{"formula": "RbGdSe2", "sg": "R-3m", "xc": "r2SCAN+rVV10", "√⟨u_c²⟩ of Rb at 298 K [Å]": 0.114, "root-mean-square displacement of rubidium perpendicular to the c axis at 298 K [Å]": 0.132, "√⟨u_c²⟩ of Gd at 298 K [Å]": 0.101, "root-mean-square displacement of gadolinium perpendicular to the c axis at 298 K [Å]": 0.085, "√⟨u_c²⟩ of Se at 298 K [Å]": 0.097, "root-mean-square displacement of selenium perpendicular to the c axis at 298 K [Å]": 0.093}
{"formula": "BaSi7N10", "sg": "#7", "xc": "r2SCAN meta-GGA", "RMS atomic displacement (Ba, a axis, 298 K) [Å]": 0.104, "RMS atomic displacement (Ba, b axis, 298 K) [Å]": 0.101, "√⟨u_c²⟩ of Ba at 298 K [Å]": 0.115, "RMS atomic displacement (Si, a axis, 298 K) [Å]": 0.054, "RMS atomic displacement (Si, b axis, 298 K) [Å]": 0.053, "√⟨u_c²⟩ of Si at 298 K [Å]": 0.051}
{"formula": "CrMn2CuO6", "sg": "#1", "xc": "r2SCAN+U", "RMS atomic displacement (Cr, a axis, 298 K) [Å]": 0.056, "RMS atomic displacement (Cr, b axis, 298 K) [Å]": 0.057, "√⟨u_c²⟩ of Cr at 298 K [Å]": 0.058, "RMS atomic displacement (O, a axis, 298 K) [Å]": 0.069, "RMS atomic displacement (O, b axis, 298 K) [Å]": 0.069, "√⟨u_c²⟩ of O at 298 K [Å]": 0.071}
{"formula": "RuInCa2O6", "sg": "#14", "xc": "r2SCAN meta-GGA", "RMS atomic displacement (Ru, a axis, 298 K) [Å]": 0.055, "RMS atomic displacement (Ru, b axis, 298 K) [Å]": 0.053, "√⟨u_c²⟩ of Ru at 298 K [Å]": 0.055, "RMS atomic displacement (O, a axis, 298 K) [Å]": 0.083, "RMS atomic displacement (O, b axis, 298 K) [Å]": 0.082, "√⟨u_c²⟩ of O at 298 K [Å]": 0.085}
{"formula": "CeRbSe2", "sg": "#166", "xc": "r2SCAN+rVV10", "√⟨u_c²⟩ of Rb at 298 K [Å]": 0.118, "root-mean-square displacement of rubidium perpendicular to the c axis at 298 K [Å]": 0.137, "√⟨u_c²⟩ of Ce at 298 K [Å]": 0.105, "root-mean-square displacement of cerium perpendicular to the c axis at 298 K [Å]": 0.085, "√⟨u_c²⟩ of Se at 298 K [Å]": 0.104, "root-mean-square displacement of selenium perpendicular to the c axis at 298 K [Å]": 0.099}
{"formula": "La2CaB10O19", "sg": "#5", "xc": "r2SCAN meta-GGA", "RMS atomic displacement (Ca, a axis, 298 K) [Å]": 0.080, "RMS atomic displacement (Ca, b axis, 298 K) [Å]": 0.093, "√⟨u_c²⟩ of Ca at 298 K [Å]": 0.068, "RMS atomic displacement (La, a axis, 298 K) [Å]": 0.066, "RMS atomic displacement (La, b axis, 298 K) [Å]": 0.070, "√⟨u_c²⟩ of La at 298 K [Å]": 0.067}
{"formula": "CuMg2", "sg": "#70", "xc": "r2SCAN meta-GGA", "RMS atomic displacement (Mg, a axis, 298 K) [Å]": 0.109, "RMS atomic displacement (Mg, b axis, 298 K) [Å]": 0.103, "√⟨u_c²⟩ of Mg at 298 K [Å]": 0.109, "RMS atomic displacement (Cu, a axis, 298 K) [Å]": 0.097, "RMS atomic displacement (Cu, b axis, 298 K) [Å]": 0.098, "√⟨u_c²⟩ of Cu at 298 K [Å]": 0.098}
{"formula": "Ta2SrBaO7", "sg": "#71", "xc": "r2SCAN meta-GGA", "RMS atomic displacement (Ta, a axis, 298 K) [Å]": 0.060, "RMS atomic displacement (Ta, b axis, 298 K) [Å]": 0.053, "√⟨u_c²⟩ of Ta at 298 K [Å]": 0.060, "RMS atomic displacement (O, a axis, 298 K) [Å]": 0.088, "RMS atomic displacement (O, b axis, 298 K) [Å]": 0.084, "√⟨u_c²⟩ of O at 298 K [Å]": 0.088}
{"formula": "Ag2MgGeTe4", "sg": "I-42m", "xc": "r2SCAN+rVV10", "√⟨u_c²⟩ of Te at 298 K [Å]": 0.138, "root-mean-square displacement of tellurium perpendicular to the c axis at 298 K [Å]": 0.147}
{"formula": "Ru2CaGe2", "sg": "#139", "xc": "r2SCAN meta-GGA", "√⟨u_c²⟩ of Ca at 298 K [Å]": 0.096, "root-mean-square displacement of calcium perpendicular to the c axis at 298 K [Å]": 0.098, "√⟨u_c²⟩ of Ru at 298 K [Å]": 0.073, "root-mean-square displacement of ruthenium perpendicular to the c axis at 298 K [Å]": 0.064, "√⟨u_c²⟩ of Ge at 298 K [Å]": 0.079, "root-mean-square displacement of germanium perpendicular to the c axis at 298 K [Å]": 0.068}
{"formula": "K2Al(SO4)F3", "sg": "Pbcn", "xc": "r2SCAN meta-GGA", "RMS atomic displacement (F, a axis, 298 K) [Å]": 0.116, "RMS atomic displacement (F, b axis, 298 K) [Å]": 0.123, "√⟨u_c²⟩ of F at 298 K [Å]": 0.113}
{"formula": "C2H3BF4LiN", "sg": "#14", "xc": "r2SCAN+rVV10", "RMS atomic displacement (Li, a axis, 298 K) [Å]": 0.180, "RMS atomic displacement (Li, b axis, 298 K) [Å]": 0.183, "√⟨u_c²⟩ of Li at 298 K [Å]": 0.173, "RMS atomic displacement (B, a axis, 298 K) [Å]": 0.170, "RMS atomic displacement (B, b axis, 298 K) [Å]": 0.177, "√⟨u_c²⟩ of B at 298 K [Å]": 0.165}
{"formula": "AgCoPdO4", "sg": "Imma", "xc": "r2SCAN+U", "RMS atomic displacement (Ag, a axis, 298 K) [Å]": 0.102, "RMS atomic displacement (Ag, b axis, 298 K) [Å]": 0.082, "√⟨u_c²⟩ of Ag at 298 K [Å]": 0.092, "RMS atomic displacement (Co, a axis, 298 K) [Å]": 0.059, "RMS atomic displacement (Co, b axis, 298 K) [Å]": 0.060, "√⟨u_c²⟩ of Co at 298 K [Å]": 0.060}
{"formula": "La2FeCrO6", "sg": "P21/c", "xc": "r2SCAN+U", "RMS atomic displacement (Cr, a axis, 298 K) [Å]": 0.055, "RMS atomic displacement (Cr, b axis, 298 K) [Å]": 0.055, "√⟨u_c²⟩ of Cr at 298 K [Å]": 0.055, "RMS atomic displacement (O, a axis, 298 K) [Å]": 0.079, "RMS atomic displacement (O, b axis, 298 K) [Å]": 0.084, "√⟨u_c²⟩ of O at 298 K [Å]": 0.080}
{"formula": "Gd2SCl4", "sg": "C2/c", "xc": "r2SCAN meta-GGA", "RMS atomic displacement (Cl, a axis, 298 K) [Å]": 0.126, "RMS atomic displacement (Cl, b axis, 298 K) [Å]": 0.126, "√⟨u_c²⟩ of Cl at 298 K [Å]": 0.117}
{"formula": "V4MgO10", "sg": "#2", "xc": "r2SCAN+U", "RMS atomic displacement (O, a axis, 298 K) [Å]": 0.090, "RMS atomic displacement (O, b axis, 298 K) [Å]": 0.087, "√⟨u_c²⟩ of O at 298 K [Å]": 0.088}